Calculated properties

When SV3 [I-42m] (relaxed using the r2SCAN functional) is calculated with HSE06 hybrid DFT, the a-axis ρ₀λ figure of merit in the constant-mean-free-path approximation is 32.7 ×10⁻¹⁶ Ω m², the product of bulk resistivity and electron mean free path for current along c, with constant mean free path is 13.7 ×10⁻¹⁶ Ω m² and the resistivity-mean free path product ρλ in the constant-λ approximation (from the orientationally averaged conductivity) is 22.3 ×10⁻¹⁶ Ω m².
We ran HSE06 hybrid DFT on PdYZn [P-62m] (relaxed using the r2SCAN functional) and found that its a-axis ρ₀λ figure of merit in the constant-mean-free-path approximation is 21.2 ×10⁻¹⁶ Ω m², its product of bulk resistivity and electron mean free path for current along c, with constant mean free path is 9.18 ×10⁻¹⁶ Ω m² and its resistivity-mean free path product ρλ in the constant-λ approximation (from the orientationally averaged conductivity) is 14.8 ×10⁻¹⁶ Ω m².